{"formula": "CsCl-type TaRu", "case": "at a pressure of 4.5 GPa", "xc": "LDA (VWN)", "N(E) within ~0.2 eV of EF [states/eV per atom]": 1.541, "⟨vF⟩ [10⁵ m/s]": 3.486}
{"formula": "cubic TaW2", "sg": "Fd-3m", "xc": "optB88-vdW", "N(E) within ~0.2 eV of EF [states/eV per atom]": 0.957}